DFT results

When bis(ethylcyclopentadienyl)ruthenium adsorbed on a full inhibitor layer of aniline (bound by aniline + OH* → C6H6N* + H2O; 4.6 per nm²), less one molecule per cell, on hydroxylated monoclinic HfO2(-111) slab with a terminal OH density of 2.3 nm⁻² and a bridging OH density of 2.3 nm⁻² (1.31 nm² periodic slab model) is calculated with transition-state theory on r2SCAN+rVV10 (remark: not checked against measurements; with estimated vibrations), the Arrhenius activation energy of molecular desorption at 250 °C is 0.70 eV, the log10(ν_des / s⁻¹) for desorption of the intact molecule at 250 °C is 18.2, the log10 of the rate coefficient for molecular desorption in s⁻¹ at 150 °C is 9.8, the log10 of the rate coefficient for molecular desorption in s⁻¹ at 250 °C is 11.5 and the log10 of the rate coefficient for molecular desorption in s⁻¹ at 350 °C is 12.5.
When the reaction Ru(EtCp)2 → C14H17Ru* + H* (by C-H scission, on the surface's metal atoms; Ru(EtCp)2 = bis(ethylcyclopentadienyl)ruthenium) at a full inhibitor layer of CF3C2H4SH (bound by CF3C2H4SH → C3H4SF3* + ½ H2; 5.6 per nm²) on clean TiN(100) surface (1.78 nm² periodic slab model) is calculated with rev-vdW-DF2//r2SCAN+rVV10 (remark: not checked against measurements; from a constrained structure, not a true saddle), the ΔETS (vs. separated reactants) is 6.39 eV, the Ea from the adsorbed state is 7.02 eV and the shift of the transition-state energy by the inhibitor, inhibited less uninhibited surface, each at its best site is 5.90 eV.
We ran transition-state theory on r2SCAN+rVV10 on the reaction Ru(cymene)(chd·H)* + H2 → RuH(cymene)(chd·H)* + H* (with that H on an atom that held the fragment) on amorphous SiO2 with 4.1 OH/nm² after O-H* + Ru(cymene)(chd) → O-Ru(cymene)(chd·H)* (1.45 nm² periodic slab, gas held at 10 Pa) (remark: not checked against measurements; a lower path may exist; a product has no bond to the surface, and might desorb; one patch of a glass that a learned potential made; other bonds change too; the precursor's own reaction is doubtful; the slab has a lower form) and found that its common logarithm of the rate coefficient for the reverse process (per second) at 250 °C is -1.4.
We ran transition-state theory on rev-vdW-DF2//r2SCAN+rVV10 on the reaction HfCl4 → HfCl3* + Cl* at a full inhibitor layer of methanesulfonic acid (bound by MeSO3H → CH3SO3* + ½ H2; 5.7 per nm²), less one molecule per cell, on Ru (0001), bare (1.57 nm² periodic slab, gas held at 10 Pa) (remark: not checked against measurements; a lower path may exist; an inhibitor lifts off the surface, over an unknown barrier; from a constrained structure, not a true saddle; includes a rearrangement of the surface; the inhibitors move aside, over an unknown barrier; the top may be a constrained point on the way into the layer; with estimated vibrations) and found that its base-10 logarithm of the unimolecular rate constant from the adsorbed state in s⁻¹ at 250 °C is 1.0.